1. β-Si3N4(0001) surface terminated with 6.0 NH2 and 6.0 NH per nm², band of the wag of NH2 bonded to Mo (one mode per cell) at the reacting site after the step N-MoCl4* + NH3 → N-MoCl3(NH2)* + HCl (earlier: MoCl5 binds at N-H and loses Cl as HCl; one surface proton had also moved), 1.5 nm² surface cell: r2SCAN+rVV10 (remark: such values missed their lab check in r2SCAN+rVV10; the product may have lower forms; less sure, as it couples to atoms that were held) wave number (harmonic) 507 cm^-1, ν̃_harm with H replaced by ²H 398 cm^-1
2. α-cristobalite SiO2(101) with a single-silanol density of 4.9 nm⁻², band of the bend of OH bonded to Hf and Si (mixed with the Si-O stretch of O bonded to Hf and Si; 2 modes per cell) at the reacting site after the step O-HfI3* + NH3 → O-HfI2(NH2)* + HI (earlier: HfI4 binds at O-H and loses I as HI), 1.6 nm² surface cell: rev-vdW-DF2 (remark: such values missed their lab check in r2SCAN+rVV10; the product may have lower forms) intensity-weighted mean harmonic frequency 1006 cm^-1
3. hydroxylated m-HfO2(-111) surface (OH coverage: 2.3 nm⁻² terminal, 2.3 nm⁻² bridging), band of the antisymmetric C-H stretch of CH3 bonded to C (3 modes per cell) at the reacting site after the step O-H* + GaEt3 → O-GaEt2* + C2H6, 1.3 nm² surface cell: DFT (PBEsol) (remark: such values missed their lab check in r2SCAN+rVV10; the product may have lower forms) intensity-weighted mean harmonic frequency 3004 cm^-1
4. monoclinic ZrO2, Si_{Zr}, charge -1, C1 symmetry, local vibrational mode: the 2nd highest of 2, mainly a stretch of O-Si: PBEsol at r2SCAN's lattice (remark: its lab check passed, but had no case like this; may lie within the host's longitudinal optical band) wave number within the harmonic approximation 796 cm^-1
5. bare Ru(0001), band of the antisymmetric C-H stretch of CH3 bonded to N (the highest in wavenumber of 3 such; 2 modes per cell) at the reacting site after the step Ta(NMe2)5 → Ta(NMe2)4* + NMe2*, 1.0 nm² cell: r2SCAN+rVV10 (remark: such values missed their lab check in r2SCAN+rVV10; the product may have lower forms) intensity-weighted mean harmonic frequency 3104 cm^-1, anharmonicity-corrected wavenumber (Morse model) 2969 cm^-1, ν̃_harm with H replaced by ²H 2294 cm^-1
6. AlN, (Si_{Al} + Be_{Al}) complex, charge 0, C1 symmetry, local vibrational mode: the 2nd highest of 2, mostly of atoms other than the defect's Si and Be, in a phonon gap: RPBE at r2SCAN's lattice (remark: its lab check passed, but had no case like this) wave number within the harmonic approximation 587 cm^-1
7. otherwise H-passivated (110) surface of Si, band of the bend of SiH bonded to three Si (4 modes per cell) at the reacting site after the step AsH3(g) → AsH2* + H* (at two bonded surface atoms (bare Ge and bare Ge)), 1.3 nm² surface cell: rev-vdW-DF2 (remark: the product may have lower forms) intensity-weighted mean harmonic frequency 609 cm^-1
8. amorphous InGaZnO4 with 6.9 OH per nm², band of the bend of OH bonded to two Zn (mixed with the bend of OH bonded to Ga; the higher in wavenumber of 2 such; one mode per cell) at the reacting site after the step O-H* + O-ZnEt* → (O)2Zn* + C2H6 (earlier: ZnEt2 binds at O-H and loses Et as C2H6), 1.2 nm² cell: r2SCAN+rVV10 (remark: such values missed their lab check in r2SCAN+rVV10; one small patch, and a learned potential made the glass; the product may have lower forms) wave number (harmonic) 901 cm^-1, ν̃_harm with H replaced by ²H 666 cm^-1